First-principles data

Crystal	Case	Functional	Remark	Result
cyclo[C(CH<sub>2</sub>CH<sub>3</sub>)CH<sub>2</sub>CH<sub>2</sub>CH<sub>2</sub>CH] surface species on iridium (211)	-	RPBE//rev-vdW-DF2	the same calculation in rev-vdW-DF2 missed its lab check	E<sub>ads</sub> (negative if bound) -0.79 eV; formation energy relative to CH<sub>4</sub>(g) and H<sub>2</sub>(g) 6.01 eV
AlMe2Cl adsorbed on bare monoclinic HfO2(-111)	coverage 0.76 × 10¹⁴ cm⁻², molecular state	rev-vdW-DF2//r²SCAN+rVV10	not checked against measurements; counts from the monomer, though the vapour can be largely dimers	adsorption energy E<sub>ads</sub> (negative = exothermic) -2.51 eV
pyridine adsorbed on hydroxylated hexagonal La2O3(0001), with 10.0 OH per nm²	coverage 0.83 × 10¹⁴ cm⁻², molecular state	r²SCAN+rVV10	not checked against measurements; one of several forms of this termination; the surface is metastable, as it has a lower form	adsorption energy E<sub>ads</sub> (negative = exothermic) -0.74 eV
SiH<sub>4</sub> on 4H-SiC(0001) terminated by one H atom per surface Si atom	coverage 1.02 × 10¹⁴ cm⁻², molecular state	RPA+rSE@PBEsol//r²SCAN+rVV10	not checked against measurements	adsorption energy E<sub>ads</sub> (negative = exothermic) -0.12 eV